Computed values

Task: estimate the r²SCAN result for monoclinic V2Fe3Pt4 (C2/m, monoclinic).
Answer: elastic constant C44 145 GPa, elastic constant C55 80.4 GPa, elastic constant C66 132 GPa, elastic constant C15 21.8 GPa, elastic constant C25 11.7 GPa and elastic constant C35 -37.6 GPa

Q: What does r²SCAN+U give for orthorhombic Mg3Fe2O7 (Cmc2_1, orthorhombic)?
A: The elastic constant C11 is 286 GPa, the elastic constant C12 is 93.8 GPa, the elastic constant C13 is 116 GPa, the elastic constant C22 is 280 GPa, the elastic constant C23 is 88.2 GPa and the elastic constant C33 is 277 GPa.

Q: What does r²SCAN+rVV10 give for trigonal InGeTe3 (P-31m, trigonal)?
A: The elastic constant C11 is 78.4 GPa, the elastic constant C12 is 25.5 GPa, the elastic constant C13 is 10.2 GPa, the elastic constant C33 is 28.2 GPa, the elastic constant C44 is 8.4 GPa and the elastic constant C15 is 2.2 GPa.

Q: What does r²SCAN+rVV10 give for monoclinic InGeF5 (C2/m, monoclinic)?
A: The elastic constant C44 is 9.7 GPa, the elastic constant C55 is 50.8 GPa, the elastic constant C66 is 10.7 GPa, the elastic constant C15 is 3.6 GPa, the elastic constant C25 is -15.4 GPa and the elastic constant C35 is -1.6 GPa.

Q: What does r²SCAN+rVV10 give for CrTa2Te6 (P-1)?
A: The elastic constant C24 is -8.4 GPa, the elastic constant C25 is 1.2 GPa, the elastic constant C26 is -10.2 GPa, the elastic constant C34 is -5.7 GPa, the elastic constant C35 is -12.4 GPa and the elastic constant C36 is 2.7 GPa.

Task: estimate the r²SCAN result for Ca3Ag7Zn4 (C2/m).
Answer: elastic constant C46 -4.3 GPa

Q: What does r²SCAN+rVV10 give for Rb2AgCl3 (Pnma)?
A: The elastic constant C44 is 9.8 GPa, the elastic constant C55 is 9.2 GPa and the elastic constant C66 is 12.8 GPa.

Task: estimate the r²SCAN result for VRhAs (Pnma).
Answer: elastic constant C11 236 GPa, elastic constant C12 114 GPa, elastic constant C13 111 GPa, elastic constant C22 281 GPa, elastic constant C23 128 GPa and elastic constant C33 328 GPa

Q: What does r²SCAN+rVV10 give for triclinic C2H20CuLi2N6O22P6 (P-1, triclinic)?
A: The elastic constant C44 is 19.0 GPa, the elastic constant C55 is 9.0 GPa, the elastic constant C66 is 14.8 GPa, the elastic constant C14 is 8.7 GPa, the elastic constant C15 is 0.4 GPa and the elastic constant C16 is 3.6 GPa.

Q: What does r²SCAN give for YScO2(O2) (Cm)?
A: The elastic constant C11 is 278 GPa, the elastic constant C12 is 144 GPa, the elastic constant C13 is 119 GPa, the elastic constant C22 is 241 GPa, the elastic constant C23 is 131 GPa and the elastic constant C33 is 243 GPa.

Q: What does r²SCAN give for monoclinic Cu2GaSe2S (Cc, monoclinic)?
A: The elastic constant C46 is -8.3 GPa.

Q: What does r²SCAN give for tetragonal ZrMnAl5 (P4/mmm, tetragonal)?
A: The elastic constant C11 is 192 GPa, the elastic constant C12 is 19.4 GPa, the elastic constant C13 is 76.9 GPa, the elastic constant C33 is 181 GPa, the elastic constant C44 is 83.4 GPa and the elastic constant C66 is 57.6 GPa.

Task: estimate the r²SCAN+rVV10 result for monoclinic C14H12CdN8S2 (C2/c, monoclinic).
Answer: elastic constant C46 0.2 GPa

Q: What does r²SCAN+rVV10 give for Rb3Ag4Cl9 (R-3m)?
A: The elastic constant C11 is 49.2 GPa, the elastic constant C12 is 25.8 GPa, the elastic constant C13 is 23.8 GPa, the elastic constant C33 is 54.6 GPa, the elastic constant C44 is 5.5 GPa and the elastic constant C14 is -0.7 GPa.

Q: What does r²SCAN give for triclinic Rb2Ti4H3F21 (P-1, triclinic)?
A: The elastic constant C11 is 22.5 GPa, the elastic constant C12 is 6.1 GPa, the elastic constant C13 is 9.3 GPa, the elastic constant C22 is 31.6 GPa, the elastic constant C23 is 7.9 GPa and the elastic constant C33 is 20.5 GPa.

Q: What does r²SCAN+U give for rhombohedral CoIrF6 (R-3, rhombohedral)?
A: The elastic constant C11 is 62.8 GPa, the elastic constant C12 is 8.0 GPa, the elastic constant C13 is 35.1 GPa, the elastic constant C33 is 81.9 GPa, the elastic constant C44 is 43.8 GPa and the elastic constant C14 is -20.3 GPa.

Q: What does r²SCAN give for monoclinic calcium thiocyanate (C2/c, monoclinic)?
A: The elastic constant C11 is 39.3 GPa, the elastic constant C12 is 29.2 GPa, the elastic constant C13 is 20.5 GPa, the elastic constant C22 is 61.6 GPa, the elastic constant C23 is 25.6 GPa and the elastic constant C33 is 64.4 GPa.

Task: estimate the r²SCAN result for orthorhombic Y3Pd2Si3 (Cmcm, orthorhombic).
Answer: elastic constant C11 201 GPa, elastic constant C12 83.5 GPa, elastic constant C13 49.6 GPa, elastic constant C22 177 GPa, elastic constant C23 64.0 GPa and elastic constant C33 163 GPa

Task: estimate the r²SCAN result for Ba2ScPuO6 (Fm-3m).
Answer: elastic constant C11 246 GPa, elastic constant C12 86.3 GPa and elastic constant C44 67.1 GPa

Q: What does r²SCAN give for ThFe2SiC (Cmcm)?
A: The elastic constant C44 is 72.7 GPa, the elastic constant C55 is 120 GPa and the elastic constant C66 is 90.4 GPa.

Q: What does r²SCAN+rVV10 give for monoclinic Ba3Zn2P4 (C2/m, monoclinic)?
A: The elastic constant C44 is 39.6 GPa, the elastic constant C55 is 33.5 GPa, the elastic constant C66 is 29.1 GPa, the elastic constant C15 is 4.3 GPa, the elastic constant C25 is 1.7 GPa and the elastic constant C35 is 4.5 GPa.

Q: What does r²SCAN give for tetragonal MgTiPd2Bi2 (I-42d, tetragonal)?
A: The elastic constant C11 is 132 GPa, the elastic constant C12 is 78.6 GPa, the elastic constant C13 is 75.9 GPa, the elastic constant C33 is 135 GPa, the elastic constant C44 is 42.2 GPa and the elastic constant C66 is 37.6 GPa.

Task: estimate the r²SCAN result for orthorhombic HfZr2Rh2CuAl3 (Amm2, orthorhombic).
Answer: elastic constant C11 191 GPa, elastic constant C12 131 GPa, elastic constant C13 128 GPa, elastic constant C22 244 GPa, elastic constant C23 93.6 GPa and elastic constant C33 244 GPa

Task: estimate the r²SCAN result for HoCo12B6 (R-3m).
Answer: elastic constant C11 365 GPa, elastic constant C12 162 GPa, elastic constant C13 128 GPa, elastic constant C33 394 GPa, elastic constant C44 131 GPa and elastic constant C14 -23.5 GPa